DFT results

| Compound | Space group | Case | Theory | Remark | Net spin moment of the cell [μB] | Largest spin moment on one atom [μB] |
|---|---|---|---|---|---|---|
| orthorhombic chromium orthovanadate | - | point defect Hf_V, 25% Hf-doped | GGA-PBE | - | 11 | 2.096 |
| Sn4S7Se | Pm | Sb substituting for Sn (site 4 of 4), 1 in 8 | r2SCAN+D3(BJ) | doubtful: the moment doesn't fit the electron count, so bands are partly filled on this k-mesh | 0.557 | 0.092 |
| MnZnAl4Te8 | P1 | neutral Li interstitial, 28-atom cell | LDA | - | 9 | 4.180 |
| ilmenite-type LN | R-3, #148 | neutral point defect Nb_i, periodic cell with 40 atoms | LDA | - | 0.951 | 0.110 |
| NaCl-type rubidium bromide | - | point defect S_Br, 25% S-doped | GGA-PBEsol | - | 1 | 0.455 |
| HfO6Pb2Ti | I4mm, #107 | point defect Bi_Pb, 12.5% Bi-doped | r2SCAN+rVV10 | doubtful: the moment doesn't fit the electron count, so bands are partly filled on this k-mesh | 0.719 | 0.216 |
| molybdenum(VI) oxide-II | P2_1/m, #11 | neutral point defect Vac_O (site 2 of 3), periodic cell with 32 atoms | rVV10 | doubtful | 0.409 | 0.041 |
| AlGaNP | R3m, #160 | point defect Mg_Ga, 14.3% Mg-doped | GGA-PBEsol | doubtful: the moment doesn't fit the electron count, so bands are partly filled on this k-mesh | 0.627 | 0.054 |
| As3BGa2 | P3m1, #156 | neutral point defect B_i, periodic cell with 24 atoms | r²SCAN | doubtful | 0.330 | 0.035 |
| copper iron tin sulfide (Cu2FeSnS4) | Fmm2, #42 | point defect Ag_Cu, 1 out of 8 | r2SCAN+rVV10 | - | 0.000 | 3.202 |
| MgO4Zn3 | Pm, #6 | neutral point defect Vac_Zn (site 2 of 3), periodic cell with 32 atoms | GGA-PBE | - | 1.996 | 0.286 |
| wurtzite GaN | P63mc | Fe substituting for Ga, 1 in 24 | GGA-PBEsol | - | 5 | 3.400 |